Compound & Case & Functional & Remark & Result \\
\hline
single La impurity in OSG (SiCOH) with a CH3/Si ratio of 1 & charge q = +1, average of all cells & DFT (r2SCAN) & the glass is a bond-switching model; a saddle is unconfirmed; charge or spin leaves the guest in some cells & net spin moment at the transition state of migration 0.0 Bohr magnetons; strain energy of the amorphous host at the migration saddle point 10.40 eV \\
B on Si's site near the interface of SiO2 on Si0.75Ge0.25(001) strained to Si & 4-coordinated site (all O) in amorphous SiO2, 1.1 Å away from interface 1 & hybrid DFT (HSE06) & one site in one model & net magnetic moment (spin only) in charge state -1 0.00 Bohr magnetons; shortest bond length of the B atom, to O, charge state -1 1.454 angstrom; IAO charge of the B atom, charge state -1 0.66 e \\
a Ga vacancy near the interface of Al2O3 on Ga-terminated GaAs(001) & 9.0 Å into the GaAs from interface 2, the lower cation-terminated (001) face of GaAs against Al2O3, at a site bonded to 4 As & hybrid DFT (HSE06) & one site in one model & net magnetic moment (spin only) in charge state -3 0.00 Bohr magnetons; shortest distance between As atoms on opposite sides of the vacancy, charge state -3 3.48 angstrom \\
Al on Si's site with added H near the interface of SiO2 on the polar faces of 4H-SiC & 5.9 Å into the 4H-SiC from interface 1, the Si face, (0001), of 4H-SiC against SiO2 & hybrid DFT (HSE06) & one site in one model & net magnetic moment (spin only) in charge state 0 0.00 Bohr magnetons \\
V_O–N complex near the m-HfO2(001)/a-SiO2 interface & within monoclinic HfO2, 0.7 Å away from interface no. 1 & hybrid DFT (HSE06) & one site in one model & net magnetic moment (spin only) in charge state +1 0.00 Bohr magnetons; shortest bond length of the N atom, to O, charge state +1 1.468 angstrom; IAO charge of the N atom, charge state +1 -0.53 e \\
gallium vacancy near the interface of SiO2 with the (1-100) surface of GaN & 6.3 Å from interface 1 on the GaN side, site with 4 N neighbors & hybrid DFT (HSE06) & one site in one model; the defect moves or rebonds away from this site & net magnetic moment (spin only) in charge state +3 0.00 Bohr magnetons; shortest distance between N atoms on opposite sides of the vacancy, charge state +3 1.27 angstrom \\
interstitial H near the interface of GeO2 on Ge(111) & 2.9 Å into the Ge from interface 1, bonded to 1 Ge at charge +1, bonded to 1 Ge at charge -1 & hybrid DFT (HSE06) & one site in one model & net magnetic moment (spin only) in charge state 0 1 Bohr magnetons; shortest bond length of the H atom, to Ge, charge state 0 1.556 angstrom; IAO charge of the H atom, charge state 0 -0.08 e; Hirshfeld spin moment of the Ge atom carrying the most spin, charge state 0 0.49 Bohr magnetons \\
V_O–N complex near the a-SiO2/a-InGaZnO4 interface, model 2 & 6.6 Å into the a-InGaZnO4 from interface 1 & hybrid DFT (HSE06) & one site in one model; the passivant doesn't stay bonded at the defect & net magnetic moment (spin only) in charge state +5 0.00 Bohr magnetons; shortest bond length of the N atom, to O, charge state +5 1.216 angstrom; IAO charge of the N atom, charge state +5 0.34 e \\
interstitial Si near the interface of Si4O5N2 on Si(001) & 4.4 Å into the amorphous Si4O5N2 from interface 1, bonded to 1 N + 1 O at charge +2, bonded to 1 H + 1 N + 1 O + 1 Si at charge 0 & hybrid DFT (HSE06) & one site in one model & net magnetic moment (spin only) in charge state +1 1 Bohr magnetons; shortest bond length of the Si atom, to O, charge state +1 1.644 angstrom; IAO charge of the Si atom, charge state +1 0.81 e; Hirshfeld spin moment of the Si atom carrying the most spin, charge state +1 0.58 Bohr magnetons \\
an extra Ir atom in amorphous SiOₓ with x = 1.75 & charge 0, mean over cells & DFT (r2SCAN) & the glass is a bond-switching model & net spin moment at the initial site of the migration path 1 Bohr magnetons; distance between Ir and the closest neighboring atom in the initial configuration for migration 2.17 angstrom; strain energy of the glass in the initial state of migration 3.64 eV \\
interstitial H near the interface of amorphous HfO2 on amorphous In2O3 & 2.3 Å into the amorphous In2O3 from interface 1, bonded to 1 O at charge +1, bonded to 2 In at charge -1 & hybrid DFT (HSE06) & one site in one model & net magnetic moment (spin only) in charge state +1 0.00 Bohr magnetons; shortest bond length of the H atom, to O, charge state +1 0.972 angstrom; IAO charge of the H atom, charge state +1 0.38 e \\
O vacancy near an interface of the Al2O3/SiO2/Si(001) stack & 0.9 Å deep in a-SiO2 on the lower Si(001) face, interface 4, 2 Si neighbours & hybrid DFT (HSE06) & one site in one model & net magnetic moment (spin only) in charge state +2 0.00 Bohr magnetons; shortest distance between Si atoms on opposite sides of the vacancy, charge state +2 4.44 angstrom \\
O_i point defect near the interface of a-Hf0.5Zr0.5O2 on a-SiO2 & located 4.0 Å from interface 1 within a-Hf0.5Zr0.5O2, at q = +2 bonded to 3 Hf + 1 O, at q = -2 bonded to 1 Hf + 1 Si & hybrid DFT (HSE06) & one site in one model; its depth differs with its charge & net magnetic moment (spin only) in charge state -2 0.00 Bohr magnetons; shortest bond length of the O atom, to Si, charge state -2 1.579 angstrom; IAO charge of the O atom, charge state -2 -0.87 e \\
one He atom on free-standing graphene with a trivacancy & bound by physisorption & rev-vdW-DF2 on r2SCAN+rVV10 geometries & - & net magnetic moment 1 Bohr magnetons \\
Ge vacancy near the interface in a HfO2/SiO2/Si0.75Ge0.25(001) stack, Si0.75Ge0.25 strained to Si & interface 4 (SiO2 at the lower (001) face of Si0.75Ge0.25), 7.3 Å into Si0.75Ge0.25, bonded to 1 Ge + 3 Si & hybrid DFT (HSE06) & one site in one model; the defect moves or rebonds away from this site & net magnetic moment (spin only) in charge state -2 0.00 Bohr magnetons; shortest distance between Si atoms on opposite sides of the vacancy, charge state -2 2.50 angstrom \\
N on Si's site with added H near the interface of pseudomorphic Si0.75Ge0.25 on Si(001) & 0.3 Å into the Si0.75Ge0.25 from interface 1 & hybrid DFT (HSE06) & one site in one model; the passivant doesn't stay bonded at the defect & net magnetic moment (spin only) in charge state 0 0.00 Bohr magnetons \\